Formula & System & Method & Remark & Quadrupole coupling C_Q of ¹¹⁵In [MHz] \\
\hline
a-InGaZnO4 at a low density of 5.53 g/cm³ & In atom (bonded to 4 O; 3.91 Å from the defect) at interstitial H (charge -1; as H on metal; nearest metals Zn at 1.7 Å, In at 1.9 Å, Zn at 3.0 Å, Ga at 3.3 Å and Ga at 3.5 Å) & LAK on r2SCAN geometries & such values missed their lab check, which had only other elements; a learned potential made the glass; usually not the lowest form at this charge & -192 \\
amorphous In-Ga-Zn oxide (In:Ga:Zn = 3:1:2) & In atom (bonded to 5 O; to 6 O without the defect; 2.56 Å from the defect) at an O vacancy (charge +2; the missing O was bonded to 2 In and 1 Ga; nearest metals Ga at 2.4 Å, In at 2.6 Å, Ga at 3.2 Å, In at 3.3 Å and Zn at 3.4 Å) & HSE06 on r2SCAN geometries & such values missed their lab check, which had only other elements; a learned potential made the glass; the sign means little, as η is near 1 & 183 \\
a-In2O3 & In atom (bonded to 5 O; 3.61 Å from the defect) at an O vacancy (charge +2; the missing O was bonded to 4 In; nearest metals In at 2.3 Å, In at 2.5 Å, In at 2.5 Å, In at 2.6 Å and In at 3.1 Å) & HSE06 on r2SCAN geometries & such values missed their lab check, which had only other elements; a learned potential made the glass & -225 \\